First-principles data

r2SCAN+D3(BJ) predicts that S₂TeZn₃ [I4̄m2, tetragonal] has a volume of 22.0 A^3/atom.